First-principles data

| compound | symmetry | system | method | remark | result |
|---|---|---|---|---|---|
| cubic Co | Fm-3m, #225 | pair of carbon and oxygen interstitials, 108-site supercell, 2.58 Å apart, sharing 2 host neighbours, C beside 6 Co, O beside 6 Co, antiparallel moments | RPBE on rescaled r²SCAN geometries | not checked against measurements | binding energy of the complex (positive if association is favoured) -0.138 eV |
| gaseous Mo(iPrCp)H | - | name: hydrido(isopropylcyclopentadienyl)molybdenum | binary-encounter-Bethe (BEB) theory on G0W0 levels//ωB97X-D3(BJ) | not checked against measurements; a ground state's spin is unsure | electron-impact ionization rate constant (Maxwellian EEDF, Te = 2 eV) 2.3e-15 m³/s; electron-impact ionization rate constant (Maxwellian EEDF, Te = 3 eV) 1.2e-14 m³/s; electron-impact ionization rate constant (Maxwellian EEDF, Te = 5 eV) 5.5e-14 m³/s; electron-impact ionization rate constant (Maxwellian EEDF, Te = 10 eV) 2.3e-13 m³/s |
| 2H-aluminium nitride | - | Ti(Al)–Mg(Al) pair, charge +1, spin 1/2, about Cs symmetry, nucleus: Al with 4 N at 1.87 to 1.91 Å, 1.91 Å from the atom with the most spin, mean of 2 alike | HSE06 | the isotropic part lacks core polarization | ²⁷Al isotropic hyperfine coupling constant -26.2 MHz; ²⁷Al anisotropic hyperfine constant b (A∥ = a + 2b) 0.99 MHz |
| In-Ga-Zn oxide (amorphous, 3:2:1 metal atomic ratio) | - | O atom (neighbours Ga at 1.85 Å (which has 4 O), Zn at 1.86 Å (4 O), In at 2.06 Å (5 O); 2.32 Å from the defect) at an O vacancy (charge +2; the missing O was bonded to 1 In, 2 Ga and 1 Zn; nearest metals In at 2.3 Å, Zn at 2.4 Å, Ga at 2.6 Å, Ga at 2.7 Å and Ga at 3.1 Å) | HSE06 ΔSCF on r²SCAN geometries | not checked against measurements; a learned potential made the glass; without the cell's charged background, about 0.2 eV higher per unit of positive charge | XPS chemical shift ΔEb of the O 1s level relative to its mean in the defect-free film 0.75 eV |
| In-Ga-Zn oxide (amorphous, 1:2:1 metal atomic ratio) | - | Ga atom (bonded to 4 O; 3.00 Å from the defect) at an O vacancy holding two H (charge 0; as two H on metals; the missing O was bonded to 2 Ga and 1 Zn; nearest metals Ga at 1.7 Å, Zn at 2.6 Å, Ga at 2.6 Å, Ga at 3.1 Å and Ga at 3.1 Å) | HSE06 on r²SCAN geometries | such values missed their lab check; a learned potential made the glass; includes a lasting rearrangement of the glass | C_Q(⁷¹Ga) 7.6 MHz |
| hexagonal niobium disilicide | P6_222 | Be(i) center | r²SCAN | - | Bader charge on Be 1.31 e; μ(Be) 0 μB; trace of the relaxation volume tensor 9.1 Å³; shortest beryllium-silicon distance 2.05 Å; shortest beryllium-niobium distance 2.62 Å |
| V_O–F complex near the SiO2/polar GaN interface | - | interface 1, GaN (0001) (Ga face)/amorphous SiO2, d = 1.2 Å into the SiO2 | HSE06 | one site in one model | total spin moment in charge state +1 0.00 μB; minimum bond length at the F atom (F–Si bond), charge state +1 1.680 Å; q_IAO(F), charge state +1 -0.48 e |
| amorphous HfO2 with 6.7 F per nm² | - | Cl atom (bonded to Zr, and to Hf of the surface; one of 2 alike) of intact adsorbed ZrCl4, coverage 0.84 per nm² | PBEsol ΔSCF on r²SCAN+rVV10 geometries | not checked against measurements; one small patch, and a learned potential made the glass; the surface is metastable, as it has a lower form; a bond of the surface opens | Cl 2p3/2 binding energy shift relative to Cl bonded to Zr in gas-phase ZrCl4 -1.13 eV |
| hexagonal lanthanum sesquioxide | P-3m1 | Si(La)–N(O) pair, most stable configuration of each charge state | DD-r²SCAN | not checked against measurements | P_min (q = 0), lowest principal value of the elastic dipole tensor Pij (P > 0 for expansion) -10.9 eV; P2 (q = 0), elastic dipole tensor eigenvalue with P1 ≤ P2 ≤ P3 (positive for expansion) -10.1 eV; largest principal value of the elastic dipole tensor in charge state 0 (positive for lattice expansion) 2.3 eV |
| amorphous Si2N2O surface with 1.7 NH2/nm², 3.4 OH/nm² and 3.4 NH/nm² | - | etch step (*N)(*O)2SiF + HCl(g) → (*O)2SiClF···*NH (HCl adding across the Si-N back bond), at the Si that starts bonded to F at 1.59, O at 1.62, O at 1.62 and N at 1.70 Å, 1.18 nm² cell | r²SCAN+rVV10 | one patch of a glass that a learned potential made; one site of one small amorphous model; the surface is metastable, as it has a lower form | highest occupied level of the slab relative to the vacuum level before reaction -6.01 eV; lowest unoccupied level of the slab relative to the vacuum level before reaction -1.52 eV |
| zinc blende cadmium(II) telluride | F-43m | Nb(Cd) center | r²SCAN+rVV10 with HSE06 band edges | a charge may not be stable; such peaks were too low in GaN | free-to-bound emission peak (radiative electron capture, initial q = +2) 1.22 eV |
| dissociation of adsorbed CH3CH2I into adsorbed CH3CHI and H on F-precovered Rh(111) (9.9 F atoms per nm²) | - | periodic surface cell of 1.01 square nanometres | harmonic transition-state theory on rev-vdW-DF2 | this method missed its lab check on clean surfaces' barriers; an adsorbed state may be short-lived | log10(k_rev/s⁻¹) at 300 °C, per site at unit coverages 8.7 |
| amorphous indium zinc oxide with an atomic In:Zn ratio of 2:1 | - | O atom (bonded to 4 In; 2.81 Å from the defect) at an O vacancy (charge 0; the missing O was bonded to 3 In; nearest metals In at 1.3 Å, In at 1.7 Å, In at 3.4 Å, Zn at 3.5 Å and In at 3.5 Å) | r²SCAN | such values missed their lab check; a learned potential made the glass; the structure isn't a minimum in HSE06; it may ionize in a larger cell; includes a lasting rearrangement of the glass | ¹⁷O quadrupolar coupling constant C_Q 2.91 MHz; asymmetry parameter η of the electric field gradient tensor 0.40 |
| V_O + 2 H near the a-HfO2/a-SiO2 interface | - | at a depth of 5.5 Å in amorphous SiO2 from interface 1 | HSE06 | one site in one model; one charge is only metastable; the passivant doesn't stay bonded at the defect; its depth differs with its charge; this method missed its lab check | thermodynamic transition level ε(+3/+2) relative to the valence band maximum of amorphous HfO2 -0.81 eV |
| amorphous gallium zinc oxide with an atomic Ga:Zn ratio of 2:1 | - | O atom (bonded to 2 Ga and 2 Zn; 2.86 Å from the defect) at interstitial H (charge -1; as H on metal; nearest metals Ga at 1.5 Å, Zn at 2.4 Å, Ga at 2.5 Å, Ga at 2.9 Å and Ga at 3.3 Å) | HSE06 on r²SCAN geometries | such values missed their lab check; a learned potential made the glass; usually not the lowest form at this charge | ¹⁷O quadrupolar coupling constant C_Q 2.29 MHz |
| the reaction HCOOH* → HCOO* + H* on Ru(10-15) precovered with 1.2 dmbd per nm² | - | 1.69 nm² cell, dmbd: 2,3-dimethylbutadiene | optB88-vdW//rev-vdW-DF2 | not checked against measurements; an adsorbed state may be short-lived | reaction energy for separately adsorbed reactants and products -1.35 eV |
| reaction H2* + Cl* → HCl* + H* on Al-terminated RuAl(100) precovered with 5.6 Cl per nm² | - | periodic surface cell of 1.07 square nanometres | optB88-vdW//rev-vdW-DF2 | the same calculation in rev-vdW-DF2 missed its lab check on clean surfaces' barriers; an adsorbed state may be short-lived; the search may have missed a lower arrangement of the layer | reverse barrier referenced to the products adsorbed separately 0.47 eV |
| one S atom on suspended h-BN monolayer with 6 O atoms substituted at the rim of a four-atom vacancy made of one N and its three neighbours | - | at its landing site | r²SCAN+rVV10 | - | absolute height relative to the sheet midplane 2.25 Å; Bader charge on S 0.00 e; atomic magnetic moment of S, integrated over the PAW sphere 1.13 μB; shortest distance between the guest S and the O atoms of the sheet 3.26 Å; shortest distance between the guest S and the B atoms of the sheet 3.50 Å; maximum atomic displacement in the sheet 0.13 Å |
| CO on S's site in free-standing monolayer 1T-SnS2 | - | - | dielectric-dependent range-separated hybrid r²SCAN | a charge is only barely stable | maximum stable charge state 2 e; minimum stable charge state -2 e |
| SiF2(ads) → SiF(ads) + F(ads) on clean Si-terminated ZrSi2(021), axes c < a < b | - | - | optB88-vdW//rev-vdW-DF2 | the same calculation in rev-vdW-DF2 missed its lab check; the barrier may be too low, as DFT didn't follow the whole path | activation energy from the adsorbed reactant 0.65 eV; energy of the activated complex relative to the reactant in the gas phase -1.38 eV |
| elementary step MoO2I2* → MoOI2* + O* on CH3-covered Mo(321) with 7.2 preadsorbed CH3 per nm² | - | periodic surface cell of 1.11 square nanometres | optB88-vdW//rev-vdW-DF2 | the same calculation in rev-vdW-DF2 missed its lab check on clean surfaces' barriers; the layer rearranges into a higher form than its reference, and a lower one may exist; the saddle has no imaginary mode on a rigid slab; the search may have missed a lower arrangement of the layer | activation energy from the adsorbed reactant 0.58 eV |
| cubic magnesium monoxide | Fm-3m | Ti(Mg)–B(Mg) pair, charge +1, spin 1, about C1 symmetry, nucleus: O with 5 Mg at 2.05 to 2.13 Å and 1 Ti at 2.20 Å, 2.2 Å from the atom with the most spin | DD-PBE0 on HSE06 geometries | - | isotropic ¹⁷O HFCC 0.96 MHz; A_dip(¹⁷O) (A∥ = A_iso + 2A_dip) 1.32 MHz; ¹⁷O nuclear quadrupole coupling e²Qq/h -0.39 MHz; Voronoi spin population of the atom 0.045 electrons |
| GaN(10-10) with one NH2 on each surface Ga atom and one H on each surface N atom | - | N atom (in CH5GaN; bonded to 2 H and Ga; accepting 2 H bonds from N) of the adsorbed product of the step N-GaMe2* + NH3 → N-GaMe(NH2)* + CH4 (earlier: GaMe3 binds at N-H and loses Me as CH4), adsorbate coverage of 1.01 per nm² | r²SCAN ΔSCF on r²SCAN+rVV10 geometries | not checked against measurements; the product may have lower forms | nitrogen 1s core-electron binding energy shift (ΔCEBE) from N bonded to 3 H in gaseous NH3 -3.49 eV; initial-state term of ΔEB(N 1s) relative to N attached to 3 H in NH3 gas -0.64 eV; final-state component ΔE_final of the N 1s shift from N bonded to 3 H in NH3 gas -2.85 eV |
| SiIOCH(CH2N(CH3)2)(CH3) on the Ni/Si-terminated (010) surface of NiSi (axes b < a < c) | - | - | rev-vdW-DF2 | some starts fell apart, so it may be short-lived | d_O–Si of the adsorbed species 1.68 Å; d_Si–I of the adsorbed species 2.56 Å |
| bixbyite diindium trioxide | - | Cd(In) center, 6-fold O-coordinated In site, mean distance 2.19 Å, total magnetic moment 1 μB for q = 0 and 0 μB for q = -1 | HSE06 | - | (-1/0) charge transition level above the VBM 0.88 eV; (-1/0) charge transition level below the CBM 1.73 eV |
| polar Pca2_1 Hf0.5Zr0.5O2(001) slab between the (110) faces of two molybdenum electrodes shorted together | - | 8 cation monolayers, chemically ordered alloy, epitaxially strained bcc Mo, ideal abrupt monodomain, nonpolar reference cubic fluorite, Ta substituted for the electrode metal in the plane next to the film at the top interface | RPBE on r²SCAN+rVV10 geometries | not checked against measurements | up-minus-down polarization difference in n-type SBH, averaged over both electrodes -0.01 eV; energy difference between polarization states (up minus down) 0.31 J/m2 |
| amorphous gallium zinc oxide with an atomic Ga:Zn ratio of 5:1 | - | O atom (bonded to 3 Ga; 3.35 Å from the defect) at interstitial H (charge +1; as a hydroxyl; nearest metals Ga at 2.4 Å, Zn at 2.5 Å, Ga at 3.0 Å, Ga at 3.1 Å and Ga at 3.2 Å) | r²SCAN | not checked against measurements; a learned potential made the glass; without the cell's charged background, about 0.2 eV higher per unit of positive charge; with the core hole its sign may differ | ΔEB(O 1s, initial state) with respect to the pristine-film O average 0.09 eV; initial-state chemical shift of the O 1s XPS binding energy from the same atom's defect-free value 0.41 eV |
| α-In2Se3-type In2S3 bilayer with AcBbA BcCaB stacking and the fourfold-coordinated cations of both layers next to the interface | - | at 1 GPa vertical pressure, sites listed from the bottom up, capitals for anions | LDA | not checked against measurements; a layer's own planes slip at some shifts, so it may keep its form only by symmetry | spacing of the atomic planes bounding the van der Waals gap 2.677 Å; change in electrostatic potential from the bottom vacuum to the top vacuum 10.4 mV; rigid-layer shear (C) mode frequency 19.5 cm⁻¹; wavenumber of the rigid-layer breathing mode 33.1 cm⁻¹; interlayer electrostatic potential difference (top minus bottom, averaged over each layer's atoms) 9.4 mV |
| zinc-blende InP | F-43m | Au on In's site, charge -2 | HSE06 (partly with r²SCAN force constants) + T-matrix | not checked against measurements; the defect's scattering is probably a little low; a charged defect's resonance can depend on the cell's size | lowest phonon scattering resonance frequency (sharp or broad) from phase-shift analysis 1.3 THz |
| uncharged 180° domain wall in a CuInP2S6-type monolayer of CuAlP2Se6 | - | started between two rows of mobile ions, two walls per 2 cells | LDA | not checked against measurements; the wall may be at a saddle, and functionals differ widely | domain-wall energy per unit length (negative when stripes are favoured) -12.42 meV/Å; peak polar displacement between the walls normalised to that of the uniformly polarised layer 1.18 |
| added Re atom in a-Mo2C | - | largest interstitial voids as initial sites, relaxed, arithmetic mean over sites | r²SCAN | this method missed its lab check; a learned potential made the glass; other atoms move most in some hops; single hops understate the barrier to diffusion | lowest single-hop migration barrier 2.09 eV; solution energy at the transition state of the lowest-barrier hop (bulk Re reference) 3.37 eV |
| unsupported (001) nanosheet comprising 6 cationic layers of m-Hf0.5Zr0.5O2 (P21/c) | - | Hf–Zr plane-alternated film, 2×1 periodicity, bare, 1 Be_Hf and 1 V_O per cell of area 53 Å², dopants in the second cation layer on the lower-vacuum-level side of the undoped film | r²SCAN on r²SCAN+rVV10 geometries | the same calculation in r2SCAN+rVV10 missed its lab check | segregation energy per Be atom from the film center, negative if favored -0.657 eV per Be |